First-principles data

* Lu5IrPb4 in P4/mcc, tetragonal: a learned potential, which relaxed it where DFT didn't volume, as a learned potential alone relaxes it 25.72 Å³ per atom, formation energy, as a learned potential alone relaxes it -0.549 eV per atom, energy above rivals, as a learned potential alone relaxes it 69 meV per atom